Computed values

Compound, Symmetry, System, Theory, Remark, Result
AlTi2C, "P63/mmc, no. 194", "vacancy-assisted silver migration, substituting for Al, as a complex with a vacant Al site", PBEsol on r2SCAN geometries, not checked against measurements, solute-vacancy binding energy (positive if they attract) 0.15 eV
HfO2 on Al2O3 (both amorphous), -, O atom (bonded to 1 Al at 1.82 Å and 2 Hf at 2.07 to 2.17 Å; 1.6 Å from the defect's centre; 1.3 Å into the amorphous HfO2 from the interface) at an O vacancy (charge +1; spin moment 1 μB; 1.7 Å into the amorphous HfO2 from the interface) in a stack, HSE06 ΔSCF, atoms' shifts narrowly missed their lab check; one small model of the interface; the mean of any spin-split line; includes a wider rearrangement of the stack; the carrier is trapped on other atoms nearby, core-level O 1s binding-energy shift (relative to the mean line inside the amorphous HfO2 without the defect) 0.35 eV